DFT results

Crystal & Case & Functional & Remark & Result \\
\hline
bcc Mo(110) / 4 atomic planes of bcc Ta(110) / hcp Ru(0001) junction & bottom-up layer order, 5:5:6 surface meshes in the common cell, largest strain 2.6%, in-plane misorientation of close-packed rows 0° between layers 1 and 2 and 19° between layers 2 and 3 & LAK + Landauer transport & the same calculation in r2SCAN missed its lab check on sharp joins of pure metals; an idealized interface & specific resistance 1.81 fΩ m²; mean electron reflection probability (incident from the lower Mo) 63.6 %; mean electron reflection probability (incident from the upper Ru) 77.3 %; Landauer conductance per area 0.3898 ×10¹⁵ S/m² \\
Σ37 (610)[001] symmetric tilt grain boundary in CsCl-type NiAl & - & r2SCAN + Landauer transport & this method missed its lab check on pure metals' clean boundaries & specific resistance 0.475 fΩ m²; mean electron reflection probability 31.9 %; Landauer conductance per area 0.6719 ×10¹⁵ S/m² \\
hcp Ru(0001) / 1 atomic plane of bcc Ta(110) / hcp Ru(0001) junction & bottom-up layer order, 11:9:11 surface meshes in the common cell, largest strain 0.1%, in-plane misorientation of close-packed rows 5° between layers 1 and 2 and 5° between layers 2 and 3 & r2SCAN + Landauer transport & this method missed its lab check on sharp joins of pure metals; an idealized interface & specific resistance 0.738 fΩ m²; mean electron reflection probability 55.5 %; Landauer conductance per area 0.7516 ×10¹⁵ S/m² \\
Σ5 (430)/(100)[001] asymmetric tilt grain boundary in bcc W & - & PBEsol + Landauer transport & the same calculation in r2SCAN missed its lab check & specific resistance 1.31 fΩ m²; mean electron reflection probability (incident from the (430) grain) 53.5 %; mean electron reflection probability (incident from the (100) grain) 56.6 %; Landauer conductance per area 0.4191 ×10¹⁵ S/m² \\